Computed values

- XeF<sub>2</sub>/monolayer MoS<sub>2</sub>, freestanding, coverage 0.72 per nm², intact: r2SCAN+rVV10 shortest nonbonded Xe···S distance between adsorbate Xe and surface S 3.77 Å, largest-magnitude change in Xe-F bond length on adsorption (signed) 0.008 Å